{"compound": "HfTaSi", "space_group": "No. 69", "method": "MACE-MPA-0 (machine-learned potential)", "frequency of the lowest Γ-point optical mode (negative values denote imaginary frequencies) [cm^-1]": 70.08}
{"compound": "ScIn2GaO6", "space_group": "No. 187", "method": "SevenNet-l3i5 (machine-learned potential)", "frequency of the lowest Γ-point optical mode (negative values denote imaginary frequencies) [cm^-1]": 74.43}
{"compound": "Ge2BiSbTe5", "space_group": "No. 8", "method": "PET-OMat-S (machine-learned potential)", "frequency of the lowest Γ-point optical mode (negative values denote imaginary frequencies) [cm^-1]": -66.40}
{"compound": "ScNbB2", "space_group": "No. 31", "method": "MACE-MPA-0 (machine-learned potential)", "frequency of the lowest Γ-point optical mode (negative values denote imaginary frequencies) [cm^-1]": 165.4}
{"compound": "CoCu3", "space_group": "No. 225", "method": "PET-OMat-S (machine-learned potential)", "frequency of the lowest Γ-point optical mode (negative values denote imaginary frequencies) [cm^-1]": 180.5}
{"compound": "NaNbSeS", "space_group": "No. 187", "method": "PET-MAD-S 1.6 (machine-learned potential)", "frequency of the lowest Γ-point optical mode (negative values denote imaginary frequencies) [cm^-1]": 47.48}
{"compound": "ordered InSe0.5S0.5", "space_group": "No. 164", "method": "SevenNet-0+D3(BJ) (machine-learned potential)", "frequency of the lowest Γ-point optical mode (negative values denote imaginary frequencies) [cm^-1]": 19.54}
{"compound": "LaSeBr", "space_group": "No. 62", "method": "PET-MAD-S 1.6 (machine-learned potential)", "frequency of the lowest Γ-point optical mode (negative values denote imaginary frequencies) [cm^-1]": 28.89}
{"compound": "MgTiB4", "space_group": "P6/mmm", "method": "DFT-LDA", "frequency of the lowest Γ-point optical mode (negative values denote imaginary frequencies) [cm^-1]": 236.4}
{"compound": "RuCo3Ni2", "space_group": "Pmmm", "method": "PET-OMat-S (machine-learned potential)", "frequency of the lowest Γ-point optical mode (negative values denote imaginary frequencies) [cm^-1]": 92.76}
{"compound": "CoCuSi4", "space_group": "No. 166", "method": "SevenNet-0 (machine-learned potential)", "remark": "doubtful: it relaxed to a cell whose proportions differ from the given one's by over 8%", "frequency of the lowest Γ-point optical mode (negative values denote imaginary frequencies) [cm^-1]": 73.15}
{"compound": "Zr4CN3", "space_group": "No. 12", "method": "DFT (PBEsol)", "frequency of the lowest Γ-point optical mode (negative values denote imaginary frequencies) [cm^-1]": 166.5}
{"compound": "NbMo2", "space_group": "Fmmm", "method": "DFT (PBEsol)", "frequency of the lowest Γ-point optical mode (negative values denote imaginary frequencies) [cm^-1]": 150.0}
{"compound": "La2FeAlO6", "space_group": "No. 148", "method": "DFT (PBE)", "remark": "not the ground state", "frequency of the lowest Γ-point optical mode (negative values denote imaginary frequencies) [cm^-1]": 16.34}
{"compound": "HfMoO5", "space_group": "No. 31", "method": "PET-MAD-S 1.6 (machine-learned potential)", "frequency of the lowest Γ-point optical mode (negative values denote imaginary frequencies) [cm^-1]": -125.3}
{"compound": "ordered In0.4Ga0.2Al0.4P", "space_group": "No. 8", "method": "PET-OMat-S (machine-learned potential)", "frequency of the lowest Γ-point optical mode (negative values denote imaginary frequencies) [cm^-1]": 62.81}
{"compound": "SnSi2Ge3", "space_group": "No. 119", "method": "MACE-MPA-0 (machine-learned potential)", "frequency of the lowest Γ-point optical mode (negative values denote imaginary frequencies) [cm^-1]": 68.20}
{"compound": "graphite (C)", "space_group": "No. 194", "system": "freestanding sheet, layer count 4", "method": "DFT-LDA", "frequency of the lowest Γ-point optical mode (negative values denote imaginary frequencies) [cm^-1]": 19.76}
{"compound": "PtAuIn4", "space_group": "No. 166", "method": "DFT (PBE)", "frequency of the lowest Γ-point optical mode (negative values denote imaginary frequencies) [cm^-1]": 40.47}
{"compound": "CrMoCN", "space_group": "No. 156", "method": "DFT (PBE)", "remark": "doubtful", "frequency of the lowest Γ-point optical mode (negative values denote imaginary frequencies) [cm^-1]": 221.6}
{"compound": "SrCdSnH2", "space_group": "No. 156", "method": "DFT (PBEsol)", "frequency of the lowest Γ-point optical mode (negative values denote imaginary frequencies) [cm^-1]": 90.46}
{"compound": "Ni2Cu2Al3", "space_group": "No. 12", "method": "MACE-MPA-0 (machine-learned potential)", "frequency of the lowest Γ-point optical mode (negative values denote imaginary frequencies) [cm^-1]": 115.3}
{"compound": "Ti2CoAuGe2", "space_group": "No. 31", "method": "DFT (PBEsol)", "frequency of the lowest Γ-point optical mode (negative values denote imaginary frequencies) [cm^-1]": 64.12}
{"compound": "Zr6CN5", "space_group": "No. 65", "method": "MACE-MPA-0 (machine-learned potential)", "frequency of the lowest Γ-point optical mode (negative values denote imaginary frequencies) [cm^-1]": 135.4}
{"compound": "ordered GeS0.2Te0.8", "space_group": "No. 8", "method": "DFT (PBEsol)", "frequency of the lowest Γ-point optical mode (negative values denote imaginary frequencies) [cm^-1]": 41.33}
{"compound": "TaRuCoAl", "space_group": "No. 99", "method": "MACE-MPA-0 (machine-learned potential)", "frequency of the lowest Γ-point optical mode (negative values denote imaginary frequencies) [cm^-1]": 132.3}
{"compound": "Fe2Ni3Al5", "space_group": "C2/m", "method": "PET-OMat-S (machine-learned potential)", "frequency of the lowest Γ-point optical mode (negative values denote imaginary frequencies) [cm^-1]": 131.1}
{"compound": "ordered InAs0.6Sb0.4", "space_group": "No. 160", "method": "MACE-MPA-0+D3(BJ) (machine-learned potential)", "frequency of the lowest Γ-point optical mode (negative values denote imaginary frequencies) [cm^-1]": 24.01}
{"compound": "MoReS3Se", "space_group": "Pm", "method": "rVV10", "frequency of the lowest Γ-point optical mode (negative values denote imaginary frequencies) [cm^-1]": 116.2}
{"compound": "Li2VMoO4", "space_group": "No. 12", "method": "DFT (PBEsol)", "frequency of the lowest Γ-point optical mode (negative values denote imaginary frequencies) [cm^-1]": -492.1}
{"compound": "ordered Ta0.5Nb0.5C", "space_group": "No. 123", "method": "r²SCAN+D3(BJ)", "frequency of the lowest Γ-point optical mode (negative values denote imaginary frequencies) [cm^-1]": 184.3}
{"compound": "ordered HfS1.5Se0.5", "space_group": "No. 8", "method": "PET-OMAD-S+D3(BJ) (machine-learned potential)", "frequency of the lowest Γ-point optical mode (negative values denote imaginary frequencies) [cm^-1]": 61.38}